When HfSiO4(010) surface (Cmmm, orthorhombic) (13.1 Å film) is calculated with DFT (PBEsol), the electron affinity χ is 5.49 eV.
When a (11-20) film of Ga2NAs (about 7 Å thick (on the ordered crystal's own axes), with Sb for the outermost As) is calculated with r2SCAN+rVV10, the electron affinity χ is 4.14 eV.
When the (11-20) face of In2Ga3P5 (indium gallium phosphide) (R3m, rhombohedral) (7.9 Å film) is calculated with rSCAN, the electron affinity χ is 4.07 eV.
When the (11-20) surface of CaBaS2 (R-3m) (6.3 Å film) is calculated with DFT (PBEsol), the electron affinity χ is 2.28 eV.
We ran PW91 on the (11-20) surface of NaHFCl (R3m) (6.1 Å film) and found that its electron affinity χ is 1.68 eV.
We ran r2SCAN meta-GGA on the (001) face of RuS2 (ruthenium sulfide) (Pnnm, orthorhombic) (14.4 Å film) and found that its electron affinity χ is 4.70 eV.
When a nanosheet of BiPb3Sb5Te12 is calculated with DFT (PBEsol), the electron affinity χ is 4.36 eV.
We ran r2SCAN+D3(BJ)-ATM on a nanosheet of Sn2S3Se (Cm, monoclinic) (2 layers) (remark: doubtful) and found that its electron affinity χ is 5.11 eV.